amorphous SiO2 with 4.1 OH groups/nm², C atom (bonded to 3 H and C; C-C 1.53 Å; one of 2 alike) of intact adsorbed Hf(NEtMe)4, coverage 0.69 per nm² / PBEsol ΔSCF on r2SCAN+rVV10 geometries (remark: not checked against measurements; one small patch, and a learned potential made the glass; the surface is metastable, as it has a lower form; at best metastable, as a reacted form is lower) / C 1s core-level shift vs. C bound to 3 H and another C in gas-phase TEMAH 0.28 eV
2×1-reconstructed Si(100) slab with both atoms of every dimer singly H-terminated, C atom (in C4F5; bonded to 2 C and F) of reacted hexafluorobutadiene (split into C4F5 (on Si) and F (on Si)), coverage 0.85 per nm² / PBEsol ΔSCF on r2SCAN+rVV10 geometries (remark: not checked against measurements; other products may be lower) / core-level C 1s binding-energy shift (relative to C bonded to 2 C and F in gaseous C4F6) -2.08 eV
Mo(110) slab with a p(2×1) array of O adatoms in threefold-coordinated hollows (½ monolayer), C atom (in CH3In; bonded to 3 H and In) of reacted InMe3 (split into CH3In (on Mo) and 2 × CH3 (on Mo)), coverage 0.89 per nm² / r2SCAN ΔSCF on r2SCAN+rVV10 geometries (remark: not checked against measurements; other products may be lower) / C 1s core-level shift (CLS) referenced to C with 3 H and one In as bonded neighbors in the free TMIn molecule, corrected by adding the work function of the adsorbate-free surface -0.20 eV / initial-state part of the C 1s shift (relative to C bonded to 3 H and In in gaseous InMe3, after adding the adsorbate-free surface's work function) 1.83 eV / final-state (screening) part of the C 1s shift (relative to C bonded to 3 H and In in gaseous InMe3, after adding the adsorbate-free surface's work function) -2.03 eV
clean W(110), C atom (in C4H4; bonded to H and C, and to 3 W of the surface) of reacted thiophene (split into C4H4 (on W) and S (on W)), coverage 0.88 per nm² / PBEsol ΔSCF on r2SCAN+rVV10 geometries (remark: not checked against measurements; other products may be lower) / core-level C 1s binding-energy shift (relative to C bonded to H, C and S in gaseous thiophene, after adding the adsorbate-free surface's work function) -1.97 eV
4H-SiC with a nitrided SiO2 dielectric on its polar faces, C atom (bonded to 1 O at 1.44 Å and 3 Si at 1.92 to 1.95 Å; 0.7 Å into the 4H-SiC from the interface at the C face (000-1) of 4H-SiC) in a stack / PBEsol ΔSCF on HSE06 geometries (remark: atoms' shifts narrowly missed their lab check; one small model of the interface) / EB − ⟨EB⟩ for C 1s (average taken inside the 4H-SiC) 2.20 eV / initial-state C 1s binding-energy shift, referenced to the average in the 4H-SiC interior 2.01 eV / C 1s final-state shift vs. the mean BE inside the 4H-SiC 0.19 eV
(2×2)-O/Ru(0001) (0.25 ML, hcp hollow), C atom (bonded to O and 2 C) of intact adsorbed acetone, coverage 0.99 per nm² / RPBE ΔSCF on r2SCAN+rVV10 geometries (remark: not checked against measurements) / core-level C 1s binding-energy shift (relative to C bonded to O and 2 C in gaseous acetone, after adding the adsorbate-free surface's work function) -2.77 eV
clean Cu(111), C atom (bonded to 3 H and O; one of 3 alike) of intact adsorbed Si(nPr)(OMe)3, coverage 0.67 per nm² / RPBE ΔSCF on r2SCAN+rVV10 geometries (remark: not checked against measurements) / core-level C 1s binding-energy shift (relative to C bonded to 3 H and O in gaseous Si(nPr)(OMe)3, after adding the adsorbate-free surface's work function) -0.85 eV
clean Co(0001), C atom (in CH3Al; bonded to 3 H and Al) of reacted AlMe2Cl (split into CH3Al (on Co), CH3 (on Co) and Cl (on Co)), coverage 1.19 per nm² / PBEsol ΔSCF on r2SCAN+rVV10 geometries (remark: not checked against measurements; other products may be lower; the hole is probably overscreened in this small cell) / ΔEB(C 1s) relative to C bound to 3 H and Al in gaseous Me2AlCl, after adding the work function Φ of the adsorbate-free surface -1.19 eV
4H-carborundum, (F_i + O_i) complex, 4H polytype, charge +1, on the C site with 4 Si at 1.88 to 1.90 Å, atom: C with 1 O at 1.40 Å, 1 F at 1.46 Å and 2 Si at 1.87 Å, 1.4 Å from the defect / HSE06 ΔSCF on r2SCAN geometries (remark: such values missed their lab check) / C 1s XPS chemical shift vs. the equivalent site in the defect-free crystal 4.98 eV / C 1s core-level binding energy shift relative to the average over C sites in the perfect crystal 4.96 eV
clean RuAl(110), C atom (bonded to H and 2 C, and to Ru of the surface; one of 4 alike) of intact adsorbed aniline, coverage 1.00 per nm² / r2SCAN ΔSCF on r2SCAN+rVV10 geometries (remark: not checked against measurements) / ΔBE(C 1s) vs. C bonded to H and 2 C in C6H5NH2(g) (heavy-neighbor distances 1.39 and 1.39 Å, adsorbate-free surface work function added) -1.09 eV / initial-state part of the C 1s shift (relative to C bonded to H and 2 C in gaseous aniline, 1.39 and 1.39 Å from its heavy neighbours, after adding the adsorbate-free surface's work function) 1.69 eV / final-state (screening) part of the C 1s shift (relative to C bonded to H and 2 C in gaseous aniline, 1.39 and 1.39 Å from its heavy neighbours, after adding the adsorbate-free surface's work function) -2.78 eV
H-terminated Si0.5Ge0.5(100)-(2×1) (one H per dimer atom), C atom (in C2H5; bonded to 2 H and C, and to Si of the surface) of reacted AlEt3 (split into C4H10Al (on Ge) and C2H5 (on Si)), coverage 0.82 per nm² / r2SCAN ΔSCF on r2SCAN+rVV10 geometries (remark: not checked against measurements; one random arrangement of the alloy; other products may be lower) / C 1s binding energy minus that of C with bonds to 2 H, C and Al in triethylaluminium vapour 0.12 eV / initial-state part of the C 1s shift (relative to C bonded to 2 H, C and Al in gaseous AlEt3) 2.08 eV / final-state (screening) part of the C 1s shift (relative to C bonded to 2 H, C and Al in gaseous AlEt3) -1.96 eV
amorphous Al2O3 with 7.2 OH per nm², C atom (bonded to 3 H and Al; one of 3 alike) of intact adsorbed AlMe3, coverage 0.90 per nm² / r2SCAN ΔSCF on r2SCAN+rVV10 geometries (remark: not checked against measurements; one small patch, and a learned potential made the glass; the surface is metastable, as it has a lower form; at best metastable, as a reacted form is lower; a bond of the surface opens) / C 1s CLS (reference: C bonded to 3 H and Al in TMAl gas) -1.58 eV / C 1s BE shift (initial-state only, vs. C bound to 3 H and Al in Me3Al gas) -0.76 eV / final-state (screening) part of the C 1s shift (relative to C bonded to 3 H and Al in gaseous AlMe3) -0.82 eV
clean β-Ga2O3(010) surface, C atom (in C5HF6O2; bonded to O and 2 C) of reacted hexafluoroacetylacetone (enol) (split into C5HF6O2 (on Ga and O) and H (on O)), coverage 0.73 per nm² / HSE06 ΔSCF on r2SCAN+rVV10 geometries (remark: not checked against measurements; the surface is metastable, as it has a lower form; other products may be lower; less sure, as electrons probably drifted into a level that the hole pulls down) / XPS chemical shift of C 1s referenced to C bound to O and 2 C in gaseous Hhfac, with bond lengths to heavy atoms of 1.31, 1.36 and 1.52 Å -0.68 eV
clean Rh(111), C atom (bonded to 3 H and N; one of 6 alike) of intact adsorbed SiH(NMe2)3, coverage 1.01 per nm² / PBEsol ΔSCF on r2SCAN+rVV10 geometries (remark: not checked against measurements; partly dissociated, with a bond stretched by over 18%; at best metastable, as a reacted form is lower) / C 1s core-level shift relative to C bonded to 3 H and N in gas-phase SiH(NMe2)3, with the work function of the adsorbate-free surface added -0.98 eV
HfO2(-111) (monoclinic, hydroxylated, 2.3 terminal OH nm⁻² + 2.3 bridging OH nm⁻²), C atom (bonded to 3 H and Si; one of 2 alike) of intact adsorbed SiMe2(NMe2)2, coverage 0.76 per nm² / PBEsol ΔSCF on r2SCAN+rVV10 geometries (remark: not checked against measurements) / carbon 1s core-level shift (CLS) vs. the C atom with 3 H and one Si as nearest neighbours in the free SiMe2(NMe2)2 molecule -0.19 eV
pristine (010) facet of Pnma NiSi (smallest lattice constant b), C atom (in C2H6ClSi; bonded to 3 H and Si; one of 2 alike) of reacted SiMe2Cl2 (split into C2H6ClSi (on Ni and Si) and Cl (on Si)), coverage 0.89 per nm² / r2SCAN ΔSCF on r2SCAN+rVV10 geometries (remark: not checked against measurements; the thin slab distorts; the surface is metastable, as it has a lower form; other products may be lower) / core-level C 1s binding-energy shift (relative to C bonded to 3 H and Si in gaseous SiMe2Cl2, after adding the adsorbate-free surface's work function) -1.69 eV / initial-state part of the C 1s shift (relative to C bonded to 3 H and Si in gaseous SiMe2Cl2, after adding the adsorbate-free surface's work function) 0.18 eV / final-state (screening) part of the C 1s shift (relative to C bonded to 3 H and Si in gaseous SiMe2Cl2, after adding the adsorbate-free surface's work function) -1.87 eV